DFT results

We ran PBEsol on MgHg4SeTe4 (#44) and found that its compression modulus is 42 GPa.
We ran PBEsol on LaLuO3 (#187) and found that its compression modulus is 110 GPa.
When Ti6GaN (#148) is calculated with PBEsol, the compression modulus is 138 GPa.
We ran MACE-MPA-0 (machine-learned potential) on Zn2Hg2SeTe3 (P3m1) and found that its compression modulus is 41 GPa.
When Pt4S5Se3 (Pm) is calculated with rVV10, the compression modulus is 52 GPa.
We ran PET-MAD-S 1.6 (machine-learned potential) on Sn3Zn2SeSTe3 (#8) and found that its compression modulus is 20 GPa.
When SnSi5C6 (#21) is calculated with PET-OMAD-S (machine-learned potential), the compression modulus is 199 GPa.
When MgZnSi (P-62m) is calculated with PBEsol, the compression modulus is 74 GPa.